First-principles data

PBEsol predicts that CsRbK2ZnP2 [R3m] has a volume of 36.4 Å³ per atom.
LDA gives orthorhombic Al$_{3}$Ag$_{4}$ [Immm] a density of states within about 0.2 eV of the Fermi level of 0.266 states/eV per atom.
HSE06 predicts that InBiTe2 [R-3m] has a bulk modulus of 31 GPa.
r²SCAN+rVV10 predicts that tetragonal InAg$_{2}$BO$_{4}$ [I$\bar{4}$] has a theoretical band gap of 0.24 eV.
HSE06 gives rhombohedral V$_{2}$CSn [R$\bar{3}$m] a lowest optical phonon at the zone centre (negative if imaginary) of 95.28 cm⁻¹.
PET-MAD-S 1.6+D3(BJ) (machine-learned potential) gives Al4TeSeS2 [R3m] a volume of 24.6 Å³ per atom.
AM05 gives rhombohedral La$_{4}$SrBa$_{2}$O$_{9}$ [R3] (remark: doubtful: it includes the strain energy of another functional's geometry) an energy of mixing from Ba3La4O9 and Sr3La4O9 in the R3 structure of -0.798 meV/atom.
HSE06 predicts that rhombohedral alumina (Al$_{2}$O$_{3}$) [R3m] (+1.2% biaxial strain parallel to (10$\bar{1}$0)) has a lattice constant c of 17.52 Å, a density of 3.708 g/cm³, a mean distance to the nearest neighbour of 1.861 Å, a shortest distance from O to its first shell of neighbours of 1.734 Å, a longest distance from O to its first shell of neighbours of 2.005 Å and a strain normal to the (10-10) plane of -0.984 %. In the lab, unstrained Al2O3 (R-3c) shows a density of 3.9 g/cm³ (Dupont fibre).